{"formula": "N3I", "sg": "Cmc2_1, orthorhombic", "case": "at 4 GPa", "xc": "HSE06+D3", "average volume per atom [Å3/atom]": 17.1}
{"formula": "Zn5Ir6Al", "sg": "Immm, orthorhombic", "case": "+2% uniaxial strain along [100]", "xc": "DFT-PBEsol", "average volume per atom [Å3/atom]": 13.5}
{"formula": "CoN", "sg": "F-43m", "xc": "DFT-PBEsol", "density of states within about 0.2 eV of the Fermi energy [states/eV per atom]": 0.708, "⟨v_F⟩ [10⁵ m/s]": 5.057}
{"formula": "Zr3Sn3Ta2N2", "sg": "Fmmm, orthorhombic", "xc": "DFT-PBEsol", "bulk modulus [GPa]": 139}
{"formula": "V2CoIrSi2", "sg": "P-4m2, tetragonal", "case": "+2% uniaxial strain along [110], other dimensions held", "xc": "DFT (r2SCAN)", "E_strain [meV per atom]": 5.277, "applied uniaxial stress (σ > 0 for tension) [GPa]": 5.910}
{"formula": "Pb5HgSeTe5", "sg": "P3m1, trigonal", "xc": "DFT-PBEsol", "effective mass of electrons [m₀]": 0.16}
{"formula": "BaV4O6", "sg": "P4/mmm, tetragonal", "xc": "DFT-PBEsol", "average volume per atom [Å3/atom]": 10.7}
{"formula": "ScRh2Ga4", "sg": "R-3m, rhombohedral", "xc": "DFT (r2SCAN)", "average volume per atom [Å3/atom]": 15.9}